DFT results

Compound, Space group, System, Method, Remark, Result, lab value
the reactant complex of the gas-phase reaction MoOCl4 + Si(CH3)(OSiH3)3 → MoO(CH3)Cl3 + SiCl(OSiH3)3, -, singlet; second reactant: a molecular model of a methyl; surface modeled: a low-k organosilicate, ωB97M-V//ωB97X-D3(BJ), not checked against measurements, relative enthalpy at 298 K (vs. separated reactants) -40.9 kJ/mol, -
amorphous Al₂O₃ with 7.2 OH/nm², -, "reaction O-H* + AlMe2(OiPr) → O-AlMe(OiPr)* + CH4 (AlMe2(OiPr) = isopropoxodimethylaluminium) at a full inhibitor layer of acetic acid (bound by AcOH + OH* → C2H3O2* + H2O; 5.4 per nm²), less one molecule per cell,, 1.11 nm² cell", HSE06-D3(BJ)//r²SCAN+rVV10, not checked against measurements; one patch of a glass that a learned potential made; the reference layer relaxed to a lower form; the slab has a lower form, "ETS − E(separated reactants) -0.05 eV; ETS − EIS, with the adsorbed state as initial state (IS) 1.57 eV; shift of the transition-state energy by the inhibitor, inhibited less uninhibited surface, each at its best site 1.84 eV; reaction energy before product desorption, relative to the separated reactants -0.68 eV; reaction energy to the fully separated products, referenced to the separated reactants -0.92 eV", -
(011) Ni₂Si surface, Pnma, "outer planes as cut: Si2/Si2/Ni2/Ni2 at depths of 0.0/0.9/1.1/1.9 Å, axes: 5.0 × 3.7 × 7.0 Å", rev-vdW-DF2, not checked against measurements, electron work function 5.0 eV, Ni2Si (Pnma): work function = 4.79 eV (polycrystal)
"SiOₓ glass (x = 1.75, simulated as Si₄₀O₇₀)", -, "reaction Si-Si + HF → Si-F + H-Si of one molecule with one Si-Si bond, at one 2.37 Å bond picked for a low transition state, with the attacked Si bonded to 3 O and 1 Si, and the leaving Si to 3 O and 1 Si at angles of 107°, 110° and 112° to the bond", PBE0-D3(BJ) on r²SCAN+rVV10 geometries, the glass is a bond-switching model; the highest of 2 saddles; a higher saddle may lie on the way, calculated E_LUMO − E_HOMO at Γ for the TS cell 6.38 eV, -
"SiMe2(NMe2)2 adsorbed on bare θ-TaN(0001), ending in Ta", -, "coverage 1.12 per nm², intact", rev-vdW-DF2, "the surface is metastable, as it has a lower form; at best metastable, as a reacted form is lower in r2SCAN+rVV10", closest bonding distance of adsorbate N to surface Ta 2.26 Å, -
"loss of one H atom from adsorbed CHNH₂ to the W(110) surface, leaving CHNH* and H*", -, -, r²SCAN+rVV10//rev-vdW-DF2, not checked against measurements, reaction energy with each species adsorbed separately -1.38 eV, -
the reaction Ru(EtCp)(dmpd)* → Ru(dmpd)* + (EtCp)* on Ru(0001) precovered with 1.3 (EtCp) per nm², -, "1.59 nm² cell, dmpd: 2,4-dimethylpentadienyl", optB88-vdW//rev-vdW-DF2, the same calculation in rev-vdW-DF2 missed its lab check on clean surfaces' barriers; any barrier to entering the layer is left out; DFT didn't follow the whole path; the saddle is mainly another motion than the bond's breaking, "apparent activation barrier, referenced to the gas-phase reactant -0.11 eV", -
"pseudomorphic Al on bare WC(0001), ending in W", -, -, r²SCAN+rVV10, -, lattice mismatch strain with respect to the film's own fcc (111) (positive for a film in tension) 3.1 %, -